Simulation summary

Compound	Space group	Case	expt.	Method	Remark	Result
trigonal Al3PAsSb	P3m1	-	-	MACE-MPA-0 (machine-learned potential)	-	Hill shear modulus 31.43 GPa; polycrystalline Young's modulus (Hill) 82.34 GPa; elastic tensor component C11 118.8 GPa; elastic tensor component C12 49.20 GPa; elastic tensor component C13 45.55 GPa; elastic tensor component C33 131.6 GPa
trigonal Ga6P5As	P3m1	neutral P-site vacancy (V_P) (site 2 of 5), 36-atom supercell, elemental reference states	-	DFT (PBEsol)	-	formation energy E_f 3.38 eV
orthorhombic ordered Cs0.5Rb0.5PbCl1.5I0.5Br	Pmm2	-	-	DFT (PBEsol)	-	mean atomic volume 39.2 A^3/atom
tetragonal magnesium yttrium germanide MgY2Ge2	P4/mbm	La replacing Y (La_Y), site fraction 1/12	-	DFT (PBE)	-	density of electronic states g(E) within roughly 0.4 eV on either side of the Fermi level 0.330 states/eV per atom
Al5InTe3Se3	-	two-dimensional crystal	-	DFT (PBEsol)	doubtful	EA 3.65 eV
NaBiTe2	R-3m	(11-20) surface, 6.8 Å film	-	HSE06@PBE	-	calculated E_gap 0.93 eV
trigonal zirconium telluride ZrTe2	P-3m1	two-dimensional crystal, 2 monolayers	-	PBE+D3(BJ)	-	cleavage energy Ecl 0.59 J m⁻²
Li2AgCd	F-43m	(100) surface, 4.6 Å film	-	rev-vdW-DF2	doubtful: it includes the strain energy of another functional's geometry	surface energy 0.77 J m⁻²
AuTl2	I4/mcm	(101) surface, 6.8 Å film	-	DFT (PBE)	-	workfunction 3.59 eV
rhombohedral BaMgC2O6	R-3m	(11-20) face, t_film = 10.1 Å	-	r²SCAN+D4	-	VBM depth below vacuum 6.88 eV
rocksalt BaS	-	(110) face, t_film = 6.8 Å	BaS (cubic, Fm-3m): ionisation energy 4.9 eV (298 K, photoelectric threshold)	r2SCAN meta-GGA	-	VBM depth below vacuum 3.59 eV
orthorhombic ordered In0.5Al0.5N	Pmn21	neutral native In interstitial (In_i), 32-atom supercell	In0.5Al0.5N (alloy, wurtzite, P63mc): optical gap 2.56 eV (film, sputtered on sapphire, degenerate n-type 10^20-10^21 cm-3, Burstein-Moss shifted)	RPBE	-	calculated largest energy gap near the Fermi level 0.834 eV; calculated E_LUMO − E_HOMO 0.000 eV